Computed values

According to binary-encounter-Bethe (BEB) theory on G0W0 levels//ωB97X-D3(BJ), gaseous GaHCl2 (name: dichlorohydridogallium) (remark: not checked against measurements) has a total electron-impact ionization cross section at 100 eV of 9.47 Å², a total electron-impact ionization cross section at 200 eV of 7.59 Å², a total electron-impact ionization cross section at 500 eV of 4.63 Å² and a total electron-impact ionization cross section at 1000 eV of 2.89 Å².

At the DD-PBE0 on HSE06 geometries level, substitutional cobalt on the silicon site (Co<sub>Si</sub>) in sinoite (disilicon dinitride oxide) (charge -2, spin 3/2, about C1 symmetry, nucleus: N with 2 Si at 1.65 Å and 1 Co at 1.96 Å, 1.96 Å from the atom with the most spin, the lower in isotropic coupling's size of 2 such) (remark: the sign means little, as η is near 1) shows a quadrupole coupling eQVzz/h of ¹⁴N of -1.22 MHz.

At the hybrid DFT (HSE06) level, substitutional nitrogen on the oxygen site adjacent to substitutional nitrogen on the oxygen site (N<sub>O</sub>–N<sub>O</sub>) in rutile stannic oxide (space group P4<sub>2</sub>/mnm) (charge -1, spin 1/2, about Cs symmetry, nucleus: Sn with 5 O at 2.05 to 2.08 Å and 1 N at 2.11 Å, 2.11 Å from the atom with the most spin, mean of 2 alike) (remark: the isotropic part lacks core polarization) shows an isotropic ¹¹⁹Sn hyperfine coupling a of 343 MHz and an axial ¹¹⁹Sn hyperfine coupling b (A∥ = a + 2b) of 9.88 MHz.

At the DFT (r2SCAN) level, the Si_2O≡Si• dangling bond with added SH, near the HfSiO<sub>4</sub>/Si(001) interface (0.6 Å into the Si from interface 2, the lower (001) face of Si against HfSiO4) (remark: one site in one model; shallow levels aren't counted; a lower structure may be missing) shows a stable charge across the gap of Si of 0.00 e.

According to r2SCAN-D4/SMD//B3LYP-D4 with no outer waters, the aqueous conversion of [Ta(C9H6NO)(OH)4] (distorted octahedral, singlet, ligand bound by 1 phenolic O and 1 ring N) to [Ta(C9H7NO)(OH)5] (octahedral, singlet, ligand bound by 1 phenolic O, protonated at ring N) (balanced by liquid water; ligand, in any protonation state: 8-hydroxyquinolinate) (remark: not checked against measurements) has a standard Gibbs energy change at 25 °C of 21.4 kJ/mol.

According to r2SCAN on r2SCAN+rVV10 geometries, one Ar atom in a-Ga<sub>2</sub>O<sub>3</sub> (at one cell's bottleneck, in a ring of 5 Ga and 5 O atoms, centred 1.69 Å from the nearest atom of the undisturbed glass, closest contact Ar to O 2.38 Å) (remark: not checked against measurements; a learned potential made the glass; bonds of the glass change) has a barrier to permeation (highest point of the easiest path through the glass, relative to the free gas) of 4.33 eV and a barrier to diffusion (highest point of the easiest path through the glass, relative to the lowest site) of 3.17 eV.

According to binary-encounter-Bethe (BEB) theory on G0W0 levels//ωB97X-D3(BJ), gaseous PHF (name: fluorohydridophosphorus) (remark: not checked against measurements) has a total electron-impact ionization cross section at 70 eV of 4.82 Å², a total electron-impact ionization cross section at 100 eV of 4.77 Å², a total electron-impact ionization cross section at 200 eV of 3.89 Å², a total electron-impact ionization cross section at 500 eV of 2.35 Å² and a total electron-impact ionization cross section at 1000 eV of 1.44 Å².

According to HSE06 on r2SCAN geometries, a Zn atom (bonded to 4 O; 3.93 Å from the defect) at an O vacancy with one H 2.4 Å away (charge -1; as H on metal; the missing O was bonded to 2 Ga and 1 Zn; the metals nearest to the vacant site are Ga at 1.5 Å, Zn at 1.7 Å, Ga at 2.1 Å, Ga at 2.6 Å and Ga at 2.9 Å) in amorphous Ga-Zn mixed oxide with a molar Ga-to-Zn ratio of 5:1 (remark: such values missed their lab check; a learned potential made the glass; metals trap two of the electrons) has a quadrupole coupling C_Q of ⁶⁷Zn of -25.8 MHz.

According to RPBE//rev-vdW-DF2, the dissociation of adsorbed HCOOH into adsorbed COOH and H on F-precovered Mo(321) (10.8 F atoms per nm²) (1.11 nm² cell) (remark: any barrier to entering the layer is left out) has an energy of the transition state relative to the gas-phase reactant of 1.12 eV.

At the DFT (r2SCAN) level, a Zn atom (bonded to 4 O; 3.52 Å from the defect) at an O vacancy (charge +2; the missing O was bonded to 2 Ga and 1 Zn; nearest metals Ga at 1.9 Å, Zn at 2.2 Å, Zn at 3.3 Å, Zn at 3.5 Å and Zn at 3.5 Å) in amorphous Ga-Zn mixed oxide with a molar Ga-to-Zn ratio of 1:5 (remark: such values missed their lab check; a learned potential made the glass; includes a lasting rearrangement of the glass) shows a quadrupole coupling C_Q of ⁶⁷Zn of -6.4 MHz and a field-gradient asymmetry η of 0.81.

According to DFT (r2SCAN), diffusion of the Mo self-interstitial along the coincidence interface of tetragonal MoSi2(110) with N-terminated wurtzite AlN(000-1) (matched at 4:9 surface cells, rotated by 0.1°, AlN strained by -2.8% and -3.1%) (remark: this method missed its lab check; an idealized interface; the defect's lowest form includes an antisite, and might come apart) has a segregation energy from the same defect in bulk MoSi2 (negative if bound) of -7.13 eV.

At the hybrid DFT (HSE06) level, interstitial H atom in the vicinity of the a-HfO<sub>2</sub>/a-SiO<sub>2</sub> interface (4.0 Å into the amorphous HfO2 from interface 1, bonded to 1 O at charge +2, bonded to 3 Hf at charge -1, Fermi level at the VBM of amorphous HfO2, against H2 molecules) (remark: one site in one model; its depth differs with its charge; not checked against measurements) shows a formation energy (charge -1) of 4.72 eV.

At the r2SCAN+rVV10 level, a gain peak (mostly the rock of CH3 bonded to N) in the infrared difference spectrum (after less before, reacting groups only, field normal to the surface, 20 cm-1 line width) of the step O-H* + Hf(NMe2)4 → O-Hf(NMe2)3* + HNMe2 on Si0.5Ge0.5(100), with OH on each dimer's Si and H on its Ge, on alternate sides of the row (1.2 nm² cell) (remark: one random arrangement of the alloy; the product may have lower forms) shows a harmonic wavenumber of 1282 cm-1.

According to B3LYP-D4/C-PCM, INT1 of neutral hydrolysis of the Si-N bond in the Si₃N₄ cluster model SiF<sub>3</sub>-N(SiH<sub>3</sub>)<sub>2</sub> in water (4 further explicit waters, in pure water, associative path; at this point: adduct) has a Si-N distance (bond to the leaving group) of 1.735 Å, a Si-O distance (new bond) of 1.730 Å and an angle between the new bond and the bond to the leaving group of 123 degrees.

At the DFT (r2SCAN) level, an O atom (bonded to 4 Zn; 3.10 Å from the defect) at an O vacancy holding one H (charge +1; as H on metal; the missing O was bonded to 1 In and 2 Zn; nearest metals Zn at 1.9 Å, Zn at 2.0 Å, In at 2.3 Å, Zn at 2.8 Å and Zn at 3.1 Å) in In-Ga-Zn oxide (amorphous, 5:1:6 metal atomic ratio) (remark: such values missed their lab check; a learned potential made the glass; includes a lasting rearrangement of the glass) shows a quadrupole coupling C_Q of ¹⁷O of -2.21 MHz and a field-gradient asymmetry η of 0.46.

At the ωB97M-V/SMD//B3LYP-D4 with 12 explicit outer waters and a learned potential's vibrations level, the aqueous conversion of [Cr(C2H7NO)(C2H8NO)(OH)(H2O)2]³⁺ (octahedral, quartet, ligand bound by 2 alcohol OH and 1 amine N, protonated at amine N and coordinated alcohol O ×2) to [Cr(C2H7NO)(C2H8NO)(OH)(H2O)3]³⁺ (octahedral, quartet, ligand bound by 1 alcohol OH and 1 amine N, protonated at alcohol O, amine N and coordinated alcohol O) (balanced by liquid water; ligand, in any protonation state: ethanolamine) (remark: not checked against measurements; unsure by about 10 kJ/mol) shows a standard Gibbs energy change at 25 °C of 26.0 kJ/mol.